DFT results

Crystal; Case; Functional; Remark; Iodine–titanium bond length [Å]; Smallest r(I–Hf) to a substrate atom [Å]; Maximum I–Hf bond distance to the substrate [Å]; Vertical distance above the highest heavy atom of the adsorbate-free surface [Å]
bare monoclinic HfO2(-111); "I atom (in I3Ti; bonded to Ti, and to 2 Hf of the surface) of reacted TiI4 (split into I3Ti (on Hf and O) and I (on Hf)), coverage 0.76 per nm²"; r²SCAN+rVV10; other products may be lower; 2.93; 3.21; 3.27; 1.5